When interstitial Si in Rh2Si (Pnma) (Si-Si dumbbell on Si's site, lowest such form found) is calculated with PBEsol + dilute-defect thermodynamics with r2SCAN vibrations (remark: not checked against measurements), the base-10 logarithm of the equilibrium number of defects per lattice site at 400 °C in the stoichiometric compound is -28.1, the log10 of the equilibrium defect concentration per lattice site at 400 °C with 0.2 at.% excess Rh is -34.0 and the log10 of the equilibrium defect concentration per lattice site at 400 °C with 0.2 at.% excess Si is -18.4.
We ran r2SCAN + dilute-defect thermodynamics with r2SCAN vibrations on Re vacancy in Re2Al (I4/mmm) (remark: this method missed its lab check on diffusion in compounds) and found that its base-10 logarithm of the equilibrium number of defects per lattice site at 400 °C in the stoichiometric compound is -18.8, its log10 of the equilibrium defect concentration per lattice site at 400 °C with 0.2 at.% excess Al is -16.3 and its log10 of the equilibrium defect concentration per lattice site at 400 °C with 0.2 at.% excess Re is -21.2.
When an aluminum-on-hafnium antisite in intermetallic HfAl (Cmcm, orthorhombic) is calculated with RPBE + dilute-defect thermodynamics with r2SCAN vibrations (remark: not checked against measurements), the base-10 logarithm of the equilibrium number of defects per lattice site at 400 °C in the stoichiometric compound is -8.5, the log10 of the equilibrium defect concentration per lattice site at 400 °C with 0.2 at.% excess Al is -2.7 and the log10 of the equilibrium defect concentration per lattice site at 400 °C with 0.2 at.% excess Hf is -14.2.
We ran r2SCAN + dilute-defect thermodynamics with r2SCAN vibrations on Sc_Al antisite paired with an Al interstitial in intermetallic Al2Sc (Fd-3m, cubic) (lowest-energy configuration found) (remark: not checked against measurements) and found that its base-10 logarithm of the equilibrium number of defects per lattice site at 400 °C in the stoichiometric compound is -31.6, its log10 of the equilibrium defect concentration per lattice site at 400 °C with 0.2 at.% excess Al is -37.0 and its log10 of the equilibrium defect concentration per lattice site at 400 °C with 0.2 at.% excess Sc is -26.1.
We ran RPBE + dilute-defect thermodynamics with r2SCAN vibrations on Ru on Si's site in Ru2Si (Pnma) (remark: not checked against measurements) and found that its base-10 logarithm of the equilibrium number of defects per lattice site at 400 °C in the stoichiometric compound is -7.1, its log10 of the equilibrium defect concentration per lattice site at 400 °C with 0.2 at.% excess Ru is -2.7 and its log10 of the equilibrium defect concentration per lattice site at 400 °C with 0.2 at.% excess Si is -11.4.
We ran PBEsol + dilute-defect thermodynamics with r2SCAN vibrations on a native aluminum interstitial in scandium trialuminide (Pm-3m, cubic) (lowest-energy non-dumbbell interstitial found, in an open site) (remark: not checked against measurements) and found that its base-10 logarithm of the equilibrium number of defects per lattice site at 400 °C in the stoichiometric compound is -20.8, its log10 of the equilibrium defect concentration per lattice site at 400 °C with 0.2 at.% excess Al is -18.5 and its log10 of the equilibrium defect concentration per lattice site at 400 °C with 0.2 at.% excess Sc is -22.9.
When Hf_Si antisite paired with an Si interstitial in hafnium disilicide (Cmcm, orthorhombic) (lowest-energy configuration found) is calculated with r2SCAN + dilute-defect thermodynamics with r2SCAN vibrations (remark: not checked against measurements), the base-10 logarithm of the equilibrium number of defects per lattice site at 400 °C in the stoichiometric compound is -43.1, the log10 of the equilibrium defect concentration per lattice site at 400 °C with 0.2 at.% excess Hf is -37.2 and the log10 of the equilibrium defect concentration per lattice site at 400 °C with 0.2 at.% excess Si is -46.1.
When a copper vacancy defect in copper dialuminide (I4/mcm, tetragonal) is calculated with RPBE + dilute-defect thermodynamics with r2SCAN vibrations (remark: the same calculation in r2SCAN missed its lab check on diffusion in compounds), the base-10 logarithm of the equilibrium number of defects per lattice site at 400 °C in the stoichiometric compound is -5.1, the log10 of the equilibrium defect concentration per lattice site at 400 °C with 0.2 at.% excess Al is -4.2 and the log10 of the equilibrium defect concentration per lattice site at 400 °C with 0.2 at.% excess Cu is -5.9.
When Al vacancy in PtAl2 (Fm-3m) is calculated with PBEsol + dilute-defect thermodynamics with r2SCAN vibrations (remark: the same calculation in r2SCAN missed its lab check on diffusion in compounds), the base-10 logarithm of the equilibrium number of defects per lattice site at 400 °C in the stoichiometric compound is -16.0, the log10 of the equilibrium defect concentration per lattice site at 400 °C with 0.2 at.% excess Al is -17.1 and the log10 of the equilibrium defect concentration per lattice site at 400 °C with 0.2 at.% excess Pt is -15.4.
When Pd vacancy in Pd2Si (P-62m) (site of multiplicity 3 and symmetry m2m, lowest such form found) is calculated with r2SCAN + dilute-defect thermodynamics with r2SCAN vibrations (remark: this method missed its lab check on diffusion in compounds; the vibrations may not be converged with the k-points; the crystal distorts easily, so it may depend on the cell; may be far off, as the crystal is nearly unstable), the base-10 logarithm of the equilibrium number of defects per lattice site at 400 °C in the stoichiometric compound is -8.7, the log10 of the equilibrium defect concentration per lattice site at 400 °C with 0.2 at.% excess Pd is -11.6 and the log10 of the equilibrium defect concentration per lattice site at 400 °C with 0.2 at.% excess Si is -5.4.
When a rhenium-on-aluminum antisite in intermetallic Al6Re (Cmcm, orthorhombic) (site of multiplicity 8 and site symmetry m..) is calculated with PBEsol + dilute-defect thermodynamics with r2SCAN vibrations (remark: not checked against measurements), the base-10 logarithm of the equilibrium number of defects per lattice site at 400 °C in the stoichiometric compound is -11.7, the log10 of the equilibrium defect concentration per lattice site at 400 °C with 0.2 at.% excess Al is -19.7 and the log10 of the equilibrium defect concentration per lattice site at 400 °C with 0.2 at.% excess Re is -2.7.
When an aluminum-on-yttrium antisite in intermetallic Al3Y (P63/mmc, hexagonal) is calculated with r2SCAN + dilute-defect thermodynamics with r2SCAN vibrations (remark: not checked against measurements), the base-10 logarithm of the equilibrium number of defects per lattice site at 400 °C in the stoichiometric compound is -11.8, the log10 of the equilibrium defect concentration per lattice site at 400 °C with 0.2 at.% excess Al is -2.7 and the log10 of the equilibrium defect concentration per lattice site at 400 °C with 0.2 at.% excess Y is -28.7.